Within r2SCAN, a F dopant on an O site (next to 2 Al, 1 Mg and 1 Zn) in MgZnAl4O8 (R3m, no. 160) (1 of 16 replaced) is found to have a substitution energy of 2.67 eV.

The (101) surface plane of PdTl2 (I4/mcm, no. 140) (4.4 Å thick) was studied in SG4, where its calculated energy band gap equals 0.00 eV. Experimentally, bulk PdTl2 (C16, I4/mcm) has a band gap of 0 eV (a metal, no gap).

A Zn dopant on an Al site (4-fold site) in Sr2Pt4CuAl3 (P-4m2, no. 115) (1 of 12 replaced) was studied in r2SCAN+rVV10+SOC (remark: doubtful: it includes the strain energy of another functional's geometry), where its substitution energy equals 0.62 eV.

A neutral N vacancy (next to 3 Mg, 2 Nb and 1 Zr) in Mg4ZrNb3N8 (R-3m, no. 166) (32-atom cell, chemical potentials of the pure elements) was studied in r2SCAN+SOC (remark: doubtful: it includes the strain energy of another functional's geometry), where its E_f equals 3.40 eV.

Within r2SCAN, the (010) surface of WAs2 (C2/m) (9.9 Å film) is found to have a mean density of states in a window of roughly ±0.2 eV centred on EF of 0.401 states/eV per atom.

Within HSE06, the (11-20) surface plane of K2PdNiH6 (P-3m1, no. 164) (5.6 Å thick) is found to have a calculated lowest direct bandgap of 0.830 eV.

Neutral As on the Al site (site 4 of 4) in Al4N2PAs (R3m, no. 160) (32-site supercell) was studied in r2SCAN, where its mean outward NN displacement Δr around the defect equals 0.247 Å and its largest displacement magnitude among host-lattice atoms equals 0.250 Å.

Within GW (G0W0@r2SCAN), Rb2PdH4 (I4/mmm, no. 139) is found to have a calculated lowest direct bandgap of 4.569 eV.

Within r2SCAN, a neutral Sn vacancy in Ba5Sn2Bi (I4/mcm, no. 140) (32-site supercell) is found to have a largest displacement magnitude among host-lattice atoms of 0.117 Å.

A Ga dopant on an Al site (site 3 of 3) in Sc6InAl5 (C2/m, no. 12) (1 of 10 replaced) was studied in PBEsol, where its substitution energy equals -0.30 eV.

A neutral Te vacancy (site 7 of 7) in Pb3CdSn3Te7 (P1, no. 1) (28-atom cell, chemical potentials of the pure elements) was studied in HSE06 (remark: doubtful: it includes the strain energy of another functional's geometry), where its E_f equals 2.22 eV.

TaAuAg (P4/nmm, no. 129) was studied in r2SCAN, where its a equals 2.856 Å, its c-axis lattice parameter equals 12.83 Å, its density ρ equals 15.42 g/cc, its avg. NN distance rNN equals 2.856 Å and its minimum interatomic distance equals 2.856 Å.